Calculated properties

r²SCAN run on monoclinic hafnium oxide, Be_Hf defect, overall spin moment 1 μB when the defect charge is -1, 0 μB when it is -2 (remark: it has rearranged away from the named sites; one charge is never the lowest (negative U); the host also self-traps holes; such energies were too low in their lab check) finished: vertical hole photoionization energy of the defect in charge state -1 = 1.51 eV